* Ru(101̄0) at a terrace loading of 9.8 O/nm², etch step *RuO + *O → RuO2(g) (the Ru is an adatom, and takes O from the terrace), 0.92 nm² surface cell: RPBE//r2SCAN+rVV10 (remark: not checked against measurements; another form of the site takes a further ligand with no barrier; its electronic state is in doubt; r2SCAN+rVV10's magnetism here may be an artefact) reaction energy excluding product desorption -0.21 eV, reaction energy to the adsorbed product in its lowest form found -1.61 eV
* the reaction IrH(PF3)4* → IrH(PF3)3* + PF3* on Ir(111) precovered with 5.0 P per nm², 1.61 nm² cell: optB88-vdW//rev-vdW-DF2 (remark: this method puts whole depositions too far uphill; the surface itself rearranges; the layer rearranges into a higher form than its reference, and a lower one may exist) surface reaction energy ΔE, each adsorbate in its own cell -1.20 eV
* the reaction Al(N(CH3)2)(acac)* → Al(acac)* + N(CH3)2* on Al-terminated Ni2Al3(10-11), acac: acetylacetonate: rev-vdW-DF2 (remark: this method puts whole depositions too far uphill) surface reaction energy ΔE, each adsorbate in its own cell 0.08 eV
* splitting of surface-bound CH₃CH₂OH into surface-bound CH₃CH₂O and one hydrogen adatom on rhodium (111) precovered with methylcyclopentadienyl at an areal density of 1.9 nm⁻², surface cell area 1.57 nm²: rev-vdW-DF2 (remark: not checked against measurements) surface reaction energy ΔE, each adsorbate in its own cell -0.16 eV
* the reaction AlClF* → AlCl* + F* on Al-terminated D023-ZrAl3(110): RPBE//rev-vdW-DF2 (remark: this method puts whole depositions too far uphill) surface reaction energy ΔE, each adsorbate in its own cell 0.25 eV
* Si(110) whose top-layer Si atoms each carry one H, etch step (*Si)(*SiH)2Si(OH) + OH(g) → (*SiH)2Si(OH)2 + *Si• (OH• breaking the Si-Si back bond), 1.25 nm² surface cell: rev-vdW-DF2//r2SCAN+rVV10 (remark: not checked against measurements) ΔE_rxn (separated reactants → product) -2.60 eV
* the reaction Al(C2H5)3F* → Al(C2H5)3* + F* on Al/Ru-terminated RuAl(110): optB88-vdW//rev-vdW-DF2 (remark: this method puts whole depositions too far uphill; a bond is so stretched that an adsorbate may be little more than its pieces) surface reaction energy ΔE, each adsorbate in its own cell 0.18 eV
* cyclo[CH₂CHCHCHCHCHCHCH](ads) → cyclo[CHCHCHCHCHCHCHCH](ads) + H(ads) on Al/Cu-terminated CuAl(001) (η2 phase, axes b < c < a): optB88-vdW//rev-vdW-DF2 (remark: not checked against measurements) surface reaction energy ΔE, each adsorbate in its own cell -0.17 eV
* reaction Zr(MeCp)(CH3)* → Zr(CH3)* + (MeCp)* on Si-terminated ZrSi2(021) (axes c < a < b): optB88-vdW//rev-vdW-DF2 (remark: this method puts whole depositions too far uphill) surface reaction energy ΔE, each adsorbate in its own cell 1.16 eV
* surface step COOH* → CO* + OH* on aluminum/copper-terminated θ-CuAl₂(101): rev-vdW-DF2 (remark: not checked against measurements) surface reaction energy ΔE, each adsorbate in its own cell -0.45 eV